First-principles data

Si0.5Ge0.5(100)-(2×1), with one F on each dimer atom, etch step H(g) → H (on the site's neighbour Si), with the surface's Ge-Si parted (the first reaction of H• near the Si-Si back bond of (*GeF)(*Si)2SiF), at a site with one Si that starts bonded to Si at 2.35, Ge at 2.40, Ge at 2.40 and Ge at 2.40 Å, 1.22 nm² cell | r2SCAN+rVV10 (remark: one random arrangement of the alloy) | vibrational zero-point correction to the product energy with respect to the infinitely separated reactants 0.18 eV
amorphous Si2N2O, reaction Si-O + H2O → Si-OH + H-O of one molecule with one Si-O bond, at one 1.64 Å bond picked as typical, with the attacked Si bonded to 1 O and 3 N, and the leaving O to 2 Si at an angle of 114° to the bond | r2SCAN+rVV10 (remark: a learned potential made the glass; other bonds change too; the attacked bond doesn't fully break) | reaction-energy zero-point correction ΔZPE (free gas and pristine glass as reference) 0.12 eV